{"formula": "HfO4Si", "sg": "I41/amd", "case": "hydrogen in an interstitial position adjacent to hydrogen in an interstitial position (H_i–H_i), charge state -1, total spin 1/2, approximate point group C2", "xc": "HSE", "remark": "this charge is never the stable one", "net spin on all the H atoms [electrons]": 0.65, "net spin on all the Hf atoms [electrons]": 0.02, "net spin on all the O atoms [electrons]": 0.26, "net spin on all the Si atoms [electrons]": 0.07}
{"formula": "alpha-quartz O2Si", "sg": "P3221", "case": "silicon vacancy adjacent to hydrogen in an interstitial position (V_Si–H_i), charge state -2, total spin 1/2, approximate point group C1", "xc": "DD-PBE0 on HSE06 geometries", "net spin on all the H atoms [electrons]": 0.00, "net spin on all the O atoms [electrons]": 1.00, "net spin on all the Si atoms [electrons]": -0.01}
{"formula": "monoclinic HfO2", "sg": "P21/c", "case": "La on Hf's site next to interstitial H, charge +1, spin 1/2, about C1 symmetry", "xc": "HSE", "net spin on all the H atoms [electrons]": 0.00, "net spin on all the Hf atoms [electrons]": -0.03, "net spin on all the La atoms [electrons]": 0.02, "net spin on all the O atoms [electrons]": 1.00}
{"formula": "MgO", "sg": "Fm-3m", "case": "interstitial H next to interstitial H, charge +1, spin 1/2, about D2h symmetry", "xc": "r2SCAN on HSE06 geometries", "remark": "this charge is never the stable one", "net spin on all the H atoms [electrons]": 0.40, "net spin on all the Mg atoms [electrons]": 0.06, "net spin on all the O atoms [electrons]": 0.53}
{"formula": "β-N4Si3", "case": "hydrogen in an interstitial position adjacent to oxygen in an interstitial position (H_i–O_i), charge state 0, total spin 1/2, approximate point group C1", "xc": "HSE", "remark": "this charge is never the stable one", "net spin on all the H atoms [electrons]": 0.02, "net spin on all the N atoms [electrons]": 0.39, "net spin on all the O atoms [electrons]": 0.60, "net spin on all the Si atoms [electrons]": -0.01}
{"formula": "sinoite (N2OSi2)", "case": "phosphorus-on-silicon substitution adjacent to hydrogen in an interstitial position (P_Si–H_i), charge state -1, total spin 1/2, approximate point group C1", "xc": "PBEsol on HSE06 geometries", "remark": "this charge is never the stable one", "net spin on all the H atoms [electrons]": 0.00, "net spin on all the N atoms [electrons]": 0.22, "net spin on all the O atoms [electrons]": 0.09, "net spin on all the P atoms [electrons]": 0.63, "net spin on all the Si atoms [electrons]": 0.05}
{"formula": "diamond cubic Si", "sg": "Fd-3m", "case": "interstitial H next to interstitial O, charge 0, spin 1/2, about Cs symmetry", "xc": "HSE", "remark": "this charge is never the stable one; probably depends on the cell's size", "net spin on all the H atoms [electrons]": 0.06, "net spin on all the O atoms [electrons]": 0.01, "net spin on all the Si atoms [electrons]": 0.92}
{"formula": "monoclinic ZrO2", "sg": "P21/c", "case": "N on O's site next to interstitial H, charge -1, spin 1/2, on the O site with 3 Zr at a mean 2.09 Å, about C1 symmetry", "xc": "DD-PBE0 on HSE06 geometries", "remark": "this charge is never the stable one", "net spin on all the H atoms [electrons]": 0.01, "net spin on all the N atoms [electrons]": 0.00, "net spin on all the O atoms [electrons]": 0.29, "net spin on all the Zr atoms [electrons]": 0.69}
{"formula": "cubic In2O3", "case": "indium vacancy adjacent to hydrogen in an interstitial position (V_In–H_i), q = -1, S = 1/2, 6-fold coordinated In site with a mean O–In distance of 2.19 Å, approximate C1 symmetry", "xc": "HSE", "remark": "this charge is never the stable one", "net spin on all the H atoms [electrons]": 0.00, "net spin on all the In atoms [electrons]": -0.02, "net spin on all the O atoms [electrons]": 1.02}
{"formula": "HfO4Zr", "sg": "Pc", "case": "hydrogen in an interstitial position adjacent to an oxygen self-interstitial (H_i–O_i), polar orthorhombic phase, alternating Hf/Zr (001) layers, charge state 0, S = 1/2, approximately C1 symmetry", "xc": "PBEsol on HSE06 geometries", "remark": "this charge is never the stable one", "net spin on all the H atoms [electrons]": 0.00, "net spin on all the Hf atoms [electrons]": -0.01, "net spin on all the O atoms [electrons]": 1.01, "net spin on all the Zr atoms [electrons]": 0.00}